First-principles data

Compound, System, Theory, Remark, Result
"substrate-free ZrO2 film with a thickness of 6 cation layers, cut parallel to the (001) plane of the polar Pca21 crystal", "polar axis ∥ c, per 1×2 cell (53 Å²): 2 adsorbed OH⁻ (+P face), 2 adsorbed H⁺ (−P face), 1 Ti_Zr (outermost cation layer, +P face)", one-shot HSE06 on r²SCAN+rVV10 orbitals and geometries, not checked against measurements, "E_sol (from rutile TiO2, releasing m-ZrO2) -0.629 eV per Ti"
a free-standing (001) film of 6 cation layers cut from polar orthorhombic (Pca21) HfO2, "polar axis c, 1×2 cell, with 2 × (OH⁻ added on the positive face and H⁺ added on the negative face), doped with 1 Ti for Hf per 52 Å² cell, dopants in the outermost cation layer at the polarization's positive face", one-shot HSE06 on r²SCAN+rVV10 orbitals and geometries, not checked against measurements, "E_sol (from rutile TiO2, releasing m-HfO2) -0.698 eV per Ti"
"m-Hf0.5Zr0.5O2 (-111) slab in vacuum (P21/c, 6 cation layers)", "Hf and Zr in alternate planes, bare, doped with 1 Ti for Hf per 44 Å² cell, dopants in the outermost cation layer", PBEsol on r²SCAN+rVV10 geometries, not checked against measurements, "E_sol (from rutile TiO2, releasing m-HfO2) 0.056 eV per Ti; dopant-induced shift in the vacuum-level step ΔE_vac (dopant side minus far side) 0.17 eV"